Computed values

DFT-PBE predicts that monoclinic ordered Zr1.5Ti0.5N in Pm (remark: doubtful: it includes the strain energy of another functional's geometry) has a heat of formation of -1.24 eV per atom.

PET-OMat-S (machine-learned potential) predicts that monoclinic ordered Ta0.5Nb0.5P in C2 has a heat of formation of -0.95 eV per atom.

DFT-PBE predicts that ZrMnC in I-4m2 (remark: doubtful: it includes the strain energy of another functional's geometry) has a heat of formation of -0.12 eV per atom.

SevenNet-l3i5 (machine-learned potential) predicts that TlO4I in F-43m has a heat of formation of -0.26 eV per atom.

DFT-PBE predicts that orthorhombic Cu3CSe in Amm2 has a heat of formation of 0.52 eV per atom.

WC predicts that hexagonal TaWB4 in P-6m2 (remark: doubtful: it includes the strain energy of another functional's geometry) has a heat of formation of -0.53 eV per atom.

DFT-PBE predicts that orthorhombic LuFe2Co2Pb2 in Pnnm has a heat of formation of 0.19 eV per atom.

PET-OMAD-S (machine-learned potential) predicts that Ge9Si in I-4m2 has a heat of formation of 0.00 eV per atom.

r2SCAN+rVV10 predicts that ZnSiSe3 in Cm (remark: doubtful: it includes the strain energy of another functional's geometry) has a heat of formation of -0.46 eV per atom.

PBE+U predicts that glaserite-type K3LuV2O8 has a heat of formation of -2.75 eV per atom.

DFT-PBEsol gives orthorhombic HfTi2Si3 in Cmmm a heat of formation of -0.57 eV per atom.

MACE-MPA-0 (machine-learned potential) predicts that trigonal YLuO3 in P3m1 (P3m1 ordered phase, 17% dissimilar pairs) has a heat of formation of -3.70 eV per atom.

rev-vdW-DF2 gives tetragonal GeGa2Te4 in I-4m2 (remark: doubtful: it includes the strain energy of another functional's geometry) a heat of formation of -0.06 eV per atom.

DFT-PBE predicts that monoclinic HfSn3S3Se5 in Pm (remark: doubtful: it includes the strain energy of another functional's geometry) has a heat of formation of -0.59 eV per atom.

DFT-PBE gives cubic Fe22InC6 in Fm-3m a heat of formation of 0.10 eV per atom.

PBE+U gives CsTiV2O7 in P2/c a heat of formation of -2.64 eV per atom.

DFT-r2SCAN gives tetragonal SrZrO3 (strontium zirconate) in P4/mbm a heat of formation of -3.63 eV per atom. As measured, SrZrO3 (Pnma) has a formation enthalpy of -1767.3 kJ/mol (298 K).

MACE-MPA-0 (machine-learned potential) gives GaAl3N4 in Pm a heat of formation of -1.23 eV per atom.

RPBE predicts that tetragonal AuIn2 in I4/mmm (remark: doubtful: it includes the strain energy of another functional's geometry) has a heat of formation of -0.07 eV per atom. When AuIn2 (Fm-3m) is measured, the formation enthalpy is -0.26 eV/atom (298.15 K).

MACE-MPA-0 (machine-learned potential) gives Sb4PO4I in C2/m a heat of formation of -0.90 eV per atom.

DFT-PBEsol predicts that trigonal ordered Cd0.5Hg0.5Se0.5Te0.5 in P3m1 has a heat of formation of -0.28 eV per atom.

MACE-MPA-0+D3(BJ) (machine-learned potential) gives monoclinic BaPbHf2O6 in Cm a heat of formation of -3.20 eV per atom.

rVV10 gives orthorhombic InB2N2P in Amm2 a heat of formation of 0.01 eV per atom.

DFT-PBE gives rutile vanadium dioxide in P42/mnm (initial space group P21/c) a heat of formation of -2.36 eV per atom. In the lab, it shows a formation enthalpy of -713 kJ/mol (tetragonal).